Calculated properties

crystal & symmetry & theory & work function [eV] \\
\hline
intermetallic YSc2 (11-20) surface & No. 191 & r²SCAN & 3.62 \\
cubic SrMoO3 (110) surface & - & r²SCAN & 3.66 \\